1. AsPtU (space group P6<sub>3</sub>/mmc): DFT-PBEsol energy to promote an f electron to empty band states (Hubbard-I limit) 3.6 eV